First-principles data

r2SCAN+rVV10 run on HfOZr₃ (310) surface (space group Pm3̄m) finished: E_surf = 2.18 J/m2
r2SCAN+U run on molybdenum dioxide (MoO₂) (space group Pbcn), (110) face finished: E_surf = 1.24 J/m2
r²SCAN run on CoTaTlW (001) surface (space group I4/mmm) finished: E_surf = 0.59 J/m2
r2SCAN+rVV10 run on Be₁₀Ge₃Te₁₆ (210) surface (space group P4̄3n) (remark: perhaps lowered by a distortion) finished: E_surf = 0.64 J/m2
r²SCAN run on B₄Cr₂Ti (015) surface (space group Immm) finished: E_surf = 3.01 J/m2
r²SCAN run on Al₇GaLa₇O₂₄Pb (101̄) surface (space group P1) finished: E_surf = 1.46 J/m2
r2SCAN+rVV10 run on ordered Mg₀.₂₅Cd₀.₇₅Te (103) surface (space group I4̄2m) finished: E_surf = 0.54 J/m2
r2SCAN+rVV10 run on PtRuTe₄ (102) surface (space group P2₁/c) finished: E_surf = 0.67 J/m2
r²SCAN run on RuTcV₆ (101) surface (space group I4/mmm) finished: E_surf = 3.35 J/m2
r2SCAN+rVV10 run on ordered Mg₀.₇₅Cd₀.₂₅Se (210) surface (space group P4̄3m) finished: E_surf = 0.83 J/m2
r2SCAN+rVV10 run on CsTe₃W₃ (213̄0) surface (space group P6₃/m) finished: E_surf = 0.32 J/m2
r²SCAN run on NiHf15O32 (space group P1), (111) surface, no spin (remark: may be polar) finished: E_surf = 1.48 J/m2
r²SCAN run on Hf3GaN (space group Cmcm), (130) surface finished: E_surf = 1.85 J/m2
r2SCAN+rVV10 run on Nd₃PbS₈Sb₄Se₄ (101) surface (space group P1) finished: E_surf = 0.40 J/m2
RPBE run on Bi₂Ga₂Sn (112) surface (space group I4/mmm) (remark: perhaps lowered by a distortion) finished: E_surf = 0.17 J/m2
r²SCAN run on SrPd4Al (space group P4/mmm), (110) surface finished: E_surf = 1.08 J/m2